DFT results

Formula & Space group & Theory & Remark & top zone-centre optical mode [1/cm] \\
\hline
ScRhIr$_2$ & P4/mmm & LDA & without LO-TO splitting & 265 \\
Cd$_3$Mg$_3$S$_4$Te$_2$ & P3m1 & r²SCAN & without LO-TO splitting & 394 \\